formula & space group & system & functional & result \\
\hline
ordered In0.5Ga0.5Se & P-3m1 & - & LDA & mh* (harmonic average over directions) 0.120 m_0 \\
rubidium hexafluoroarsenate & R-3 & pressure: 3 GPa & GGA-PBE & cell volume per atom 15.0 A^3/atom \\